First-principles data

Compound & Case & Method & Remark & Result \\
\hline
rhombohedral AlLaO$_3$ & Mg replacing Al (MgAl), M$_{tot}$ = 2 μ_B at q = +1, M$_{tot}$ = 1 μ_B at q = 0 & HISS & such values missed their lab check & accepting-mode phonon energy ħΩ for charge state +1, along the +1/0 configuration coordinate 29 meV; reorganization energy in charge state 0, from the optimized geometry of charge state +1 1.59 eV; Huang–Rhys factor for lattice relaxation after the charge-state change +1 → 0, evaluated in charge state 0 41; accepting-mode phonon energy ħΩ for charge state 0, along the +1/0 configuration coordinate 35 meV; spectral width of the emission at T = 0 K (e⁻ capture, initial q = +1) 0.66 eV \\
cubic AsGa & S-vacancy pair (SAs–VGa), M$_{tot}$ = 2 μ_B at q = 0, M$_{tot}$ = 1 μ_B at q = -1 & DFT-r2SCAN & the spin is unsure; depends on the cell's size; such values missed their lab check & accepting-mode phonon energy ħΩ for charge state 0, along the 0/-1 configuration coordinate 8 meV; reorganization energy in charge state -1, from the optimized geometry of charge state 0 0.07 eV; Huang–Rhys factor for lattice relaxation after the charge-state change 0 → -1, evaluated in charge state -1 4.7; accepting-mode phonon energy ħΩ for charge state -1, along the 0/-1 configuration coordinate 12 meV; spectral width of the emission at T = 0 K (e⁻ capture, initial q = 0) 0.09 eV \\
wurtzite OZn & P replacing O (PO), N↑ − N↓ equivalent to 0 μB at q = +3 and 1 μB at q = +2, higher-lying local minimum at q = +3 & DFT-r2SCAN & the same atoms are lower as another defect; it has rearranged away from the named sites; one charge is never the lowest (negative U); one vibration describes it poorly; such values missed their lab check & accepting-mode phonon energy ħΩ for charge state +3, along the +3/+2 configuration coordinate 41 meV; accepting-mode phonon energy ħΩ for charge state +2, along the +3/+2 configuration coordinate 27 meV \\
baddeleyite (O$_2$Zr) & Au replacing Zr (AuZr), M$_{tot}$ = 1 μ_B at q = 0, M$_{tot}$ = 0 μ_B at q = -1 & DFT-r2SCAN & one charge is never the lowest (negative U); such values missed their lab check & accepting-mode phonon energy ħΩ for charge state 0, along the 0/-1 configuration coordinate 32 meV; reorganization energy in charge state -1, from the optimized geometry of charge state 0 1.30 eV; Huang–Rhys factor for lattice relaxation after the charge-state change 0 → -1, evaluated in charge state -1 31; accepting-mode phonon energy ħΩ for charge state -1, along the 0/-1 configuration coordinate 36 meV; spectral width of the emission at T = 0 K (e⁻ capture, initial q = 0) 0.60 eV \\